Calculated properties

compound; symmetry; system; theory; result
layered alpha-lithium aluminum oxide; -; (0001)-plane biaxial strain: +0.5%; WC; lowest zone-centre optic mode frequency (negative when imaginary) 257.6 cm-1
BaCaAu2Si2; Pmm2; -; PET-OMAD-S (machine-learned potential); lowest zone-centre optic mode frequency (negative when imaginary) 59.51 cm-1
WNb3; P4/mmm; (100)-plane biaxial strain: +1.6%; PET-OMat-S (machine-learned potential); lowest zone-centre optic mode frequency (negative when imaginary) 126.9 cm-1
LiBiHfTiO6; F-43m; -; PBEsol; lowest zone-centre optic mode frequency (negative when imaginary) -273.8 cm-1
AlB2N2P; Cm; -1.5% uniaxial strain along [001]; PBE+D3(BJ); "lowest zone-centre optic mode frequency (negative when imaginary) 181.3 cm-1; mean electronic dielectric constant ε_∞ 6.013; zero-frequency electronic refractive index (directional average) 2.452"
ordered Al0.5In0.5Sb; P-4m2; under uniaxial strain of +1.5% in the [001] direction; LDA; lowest zone-centre optic mode frequency (negative when imaginary) 48.18 cm-1
HP3-silicon disulfide; -; (001)-plane biaxial strain: +0.75%; LDA; "lowest zone-centre optic mode frequency (negative when imaginary) 118.6 cm-1; mean electronic dielectric constant ε_∞ 5.732; zero-frequency electronic refractive index (directional average) 2.394; birefringence n_∥ − n_⊥ relative to the optic axis 0.021"
K2MgO2; Immm; -; PBE; lowest zone-centre optic mode frequency (negative when imaginary) 80.68 cm-1
Ag2PdSnO4; I-4m2; -; SevenNet-l3i5 (machine-learned potential); lowest zone-centre optic mode frequency (negative when imaginary) -66.44 cm-1
ordered Zn0.5Cd0.5O; P4/mmm; (100)-plane biaxial strain: +1.2%; MACE-MPA-0 (machine-learned potential); lowest zone-centre optic mode frequency (negative when imaginary) -120.0 cm-1
NbV; Cmmm; -; PBEsol; lowest zone-centre optic mode frequency (negative when imaginary) 152.2 cm-1
ordered Ge0.25Si0.75; C2; (001)-plane biaxial strain: -4.5%; GFN1-xTB (tight binding); lowest zone-centre optic mode frequency (negative when imaginary) 61.48 cm-1
TiGePTe2; -; sheet, -1% biaxial strain in its plane; PBEsol; lowest zone-centre optic mode frequency (negative when imaginary) 53.23 cm-1
InAl5As6; Pmm2; -; GFN1-xTB (tight binding); lowest zone-centre optic mode frequency (negative when imaginary) -26.19 cm-1
NaLiCu2Se2; Immm; -; MACE-MPA-0 (machine-learned potential); lowest zone-centre optic mode frequency (negative when imaginary) -35.52 cm-1
CaHfCu10; P6/mmm; -; PET-OMat-S (machine-learned potential); lowest zone-centre optic mode frequency (negative when imaginary) 28.30 cm-1